First-principles data

We ran MACE-MPA-0 (machine-learned potential) on HfMoC2 in P4/mmm (on the lattice of TaMoC2) and found that its softest optical mode frequency at q = 0 (negative if unstable) is 139.8 1/cm.
We ran revPBE on rock-salt SnTe in Fm-3m (-2% biaxial strain in the (110) plane) and found that its softest optical mode frequency at q = 0 (negative if unstable) is -38.04 1/cm.
When cubic ZnMg₃S₄ in Pm-3m ((001) in-plane biaxial strain of -2.25%) is calculated with DFT (r2SCAN) (remark: doubtful), the softest optical mode frequency at q = 0 (negative if unstable) is -92.37 1/cm.
When antiperovskite SnCa₃O in Pm-3m (+1.5% equibiaxial strain in (001), other strain components zero) is calculated with optB86b-vdW, the softest optical mode frequency at q = 0 (negative if unstable) is 107.8 1/cm.
We ran DFT-PBE on a sheet of WMoS2Se2 and found that its softest optical mode frequency at q = 0 (negative if unstable) is 63.06 1/cm.
We ran DFT-PBE on MgLu2O4 in I4/mmm (at 4.5 GPa) (remark: doubtful) and found that its softest optical mode frequency at q = 0 (negative if unstable) is -167.7 1/cm.
We ran SevenNet-l3i5+D3(BJ) (machine-learned potential) on rhombohedral InBNP in R3m and found that its softest optical mode frequency at q = 0 (negative if unstable) is 132.2 1/cm.
When tetragonal Li₃PS₄ in I-42m (uniaxial strain ∥ [110]: +2%) is calculated with optB88-vdW, the softest optical mode frequency at q = 0 (negative if unstable) is 93.60 1/cm.
When cubic CuNa₃I₄ in P-43m is calculated with MACE-MPA-0 (machine-learned potential), the softest optical mode frequency at q = 0 (negative if unstable) is 25.77 1/cm.
When orthorhombic SnPbTe₂ in Pmm2 is calculated with CHGNet 0.3.0 (machine-learned potential), the softest optical mode frequency at q = 0 (negative if unstable) is 20.68 1/cm.
When alpha-Mg₃Sb₂ ((0001) in-plane biaxial strain of -0.75%) is calculated with MACE-MPA-0+D3(BJ) (machine-learned potential), the softest optical mode frequency at q = 0 (negative if unstable) is 71.27 1/cm.
We ran DFT (r2SCAN) on cubic Be₂Ge in Fm-3m and found that its softest optical mode frequency at q = 0 (negative if unstable) is 372.7 1/cm.